Crystal  System  Method  Remark  Result
Re-for-W substitution in amorphous Ta₄₀W₃₅Si₂₅  unweighted average over sites  DFT-r2SCAN  a learned potential made the glass  Bader charge of Re -1.03 e; Bader atomic volume of Re 19.4 Å^3; magnetic moment of the rhenium atom, m(Re) 0 μB; nearest-neighbour distance from Re 2.46 Å
Re_i in amorphous Ti₃₅Al₁₅N₅₀  largest-void insertion with ionic relaxation, mean of the per-site values  DFT-r2SCAN  a learned potential made the glass  net Bader charge on Re at the saddle point of the lowest-barrier jump 0.00 e; Bader volume of Re at the transition state of the easiest hop 20.1 Å^3; Re magnetic moment at the saddle point of the easiest hop 0.1 μB; distance from Re to its nearest atom at the easiest hop's saddle 2.01 Å